First-principles data

Formula, Space group, System, Method, Result
RhSn4, P3_121, at 1.5 GPa, HISS, computed VBM–CBM gap 0.0 eV
HfCrNb2C4, C2/m, -, PBEsol, DOS within ~0.2 eV of EF 0.377 states/eV per atom; spin polarisation near the Fermi level 11.40 %; largest on-site spin moment 1.829 Bohr magnetons
TaCoNi2Si5, Imm2, -, SOGGA11, cell volume per atom 14 A^3/atom
PbCrF4, C2/m, -, SevenNet-0 (machine-learned potential), incompressibility 38 GPa
BaAl2S4 (barium thioaluminate), I422, -, vdW-DF2, Hill shear modulus 19.37 GPa; isotropic Young's modulus in the Voigt–Reuss–Hill (VRH) scheme 48.68 GPa; second-order elastic constant C11 53.40 GPa; second-order elastic constant C12 19.31 GPa; second-order elastic constant C13 16.47 GPa
Co5Al, P-62m, +1% biaxial strain in the (0001) plane, LDA, cell volume per atom 11 A^3/atom
Mn2Fe3Sn3, Pmmm, -, r²SCAN, ρ 8.061 g cm⁻³; average distance from each atom to its closest neighbor 2.750 angstrom; a 3.975 angstrom; b-axis lattice constant 3.994 angstrom; lattice parameter c 8.221 angstrom; average nearest-neighbor distance at the 12-coordinate Sn site 2.878 angstrom
MnFePtNi5, Amm2, -, MACE-MPA-0 (machine-learned potential), cell volume per atom 12 A^3/atom
C4H5N3O5, P-1, +0.75% biaxial strain in the (001) plane, HSE06+D3, computed minimum direct energy gap 3.807 eV
Sr3SnS, Pm-3m, -, r²SCAN, Hill shear modulus 25.41 GPa; isotropic Young's modulus in the Voigt–Reuss–Hill (VRH) scheme 61.40 GPa; second-order elastic constant C11 91.49 GPa; second-order elastic constant C12 6.88 GPa; second-order elastic constant C44 17.83 GPa
Ti2CN, P-3m1, P-3m1 order with 33% unlike pairs, WC, DOS within ~0.4 eV of EF 0.330 states/eV per atom
C18H12AgS12, P-1, -, LDA, DOS within ~0.4 eV of EF 0.137 states/eV per atom